| crystal | symmetry | system | functional | remark | result |
|---|---|---|---|---|---|
| one He atom on free-standing monolayer 1H-MoS2 with two neighbouring S vacancies in the upper face | - | TS geometry for crossing the membrane | HSE06-D3(BJ) on r2SCAN+rVV10 geometries | - | size of the largest atomic moment that opposes the main one (in its PAW sphere) 0.80 μB; size of the largest atomic moment (in its PAW sphere) 0.80 μB; calculated gap between the highest occupied and lowest unoccupied states at Γ for a sheet supercell of 79 atoms 1.32 eV |
| monoclinic hafnium(IV) oxide | P2₁/c, monoclinic | migration of the Zr interstitial, path: the lowest for long-range travel along one line, charge +2 | HSE | a rival form or path lies close; not checked against measurements | minimum eigenvalue of ΔPij = Pij(saddle) − ⟨Pij(ground state)⟩, averaged over orientations, P being the elastic dipole tensor (positive for expansion) 9.7 eV; ΔP2 (ΔP1 ≤ ΔP2 ≤ ΔP3), principal values of the saddle-point elastic dipole minus the orientation-averaged ground-state dipole, positive = expansive 14.1 eV; largest principal value of the saddle-point elastic dipole tensor relative to the orientationally averaged ground-state dipole tensor (positive for lattice expansion) 17.0 eV |